InGaZnO4 (space group P2/m), Zn on In's site, Ga and Zn ordered in rows, charge -1, on the In site with 6 O at 2.15 to 2.21 Å, atom: In with 6 O at 2.16 to 2.24 Å, 3.2 Å from the defect by HSE06 ΔSCF on r2SCAN geometries (remark: such values missed their lab check, which had only other elements) → core-level In 3d binding-energy shift (relative to the same site in the perfect crystal) -0.38 eV, core-level In 3d binding-energy shift (relative to the mean over In's sites in the perfect crystal) -0.36 eV
OH-terminated α-cristobalite SiO2(101) bearing 4.9 single Si–OH groups per square nanometer, C atom (in C4H12NO3Si; bonded to 3 H and N; one of 2 alike) of the adsorbed product of the step O-SiMe2(NMe2)* + O3 → O-SiMe(NMe2)(CH2-OOOH)* (earlier: SiMe2(NMe2)2 binds at O-H and loses NMe2 as HNMe2), adsorbate coverage of 0.61 per nm² by PBEsol ΔSCF on r2SCAN+rVV10 geometries (remark: not checked against measurements; the product may have lower forms) → core-level C 1s binding-energy shift (relative to C bonded to 3 H and N in gaseous SiMe2(NMe2)2) 0.15 eV